First-principles data

a-InGaZnO4 model prepared by cooling at 270 K/ps, Ga atom (neighbours O at 1.86, 1.86, 1.87, 2.16 and 2.18 Å; nearest metal In at 3.02 Å), quenched sample no. 5, free of defects by LAK ΔSCF on r²SCAN geometries (remark: not checked against measurements; a learned potential made the glass) → Ga 2p core-level shift (CLS) from the mean Ga binding energy in the pristine film 0.31 eV